DFT results

According to r2SCAN+rVV10, dicobalt hexacarbonyl tert-butylacetylene adsorbed on a free monolayer of MoS2 (molecularly adsorbed at 0.72 per nm²) has a shortest nonbonded distance from adsorbate H to surface S of 2.61 Å, a largest change in Co-Co bond length on adsorption of 0.012 Å and a largest change in Co-C bond length on adsorption of -0.011 Å.